Calculated properties

Ba2Fe3O5 (Immm) was studied in DFT (r2SCAN), where its electronic DOS in a window of about ±0.2 eV centered on the Fermi energy equals 0.423 states/eV per atom, its spin polarisation in the vicinity of the Fermi level equals -99.73 % and its largest atomic spin magnetic moment equals 3.687 μB.

Within PBEsol+SOC, trigonal K2ReF6 (P-3m1, trigonal) is found to have a net spin moment of 0.32 Bohr magnetons per atom.

Within DFT-PBEsol, orthorhombic Fe4Pt2Au3 (Imm2, orthorhombic) is found to have a volume of 14.3 Å³/atom.

hexagonal ZrPo (P63/mmc, hexagonal) (ε_[1-100] = +1.5%, uniaxial) was studied in DFT-PBEsol, where its electronic DOS in a window of about ±0.2 eV centered on the Fermi energy equals 0.336 states/eV per atom, its elastic strain energy equals 1.356 meV per atom and its uniaxial stress (+ tensile, − compressive) equals 1.237 GPa.

Within DFT-PBEsol, tetragonal Al4SnGeTe2 (I-4, tetragonal) (ε_[110] = -2.4%, uniaxial) is found to have an elastic strain energy of 3.858 meV per atom and a uniaxial stress (+ tensile, − compressive) of -1.808 GPa.

tetragonal Ti2IrGe2 (P4/mbm, tetragonal) was studied in SCAN, where its electronic DOS in a window of about ±0.2 eV centered on the Fermi energy equals 0.536 states/eV per atom.

Within hybrid DFT (HSE06), monoclinic Ag5Si3 (C2/m, monoclinic) is found to have a calculated band gap Eg of 0.00 eV.

tetragonal YGaCu2O2Se2 (P4mm, tetragonal) was studied in MACE-MPA-0 (machine-learned potential), where its min. optical phonon freq. at Γ (imag. as negative) equals -31.24 cm^-1.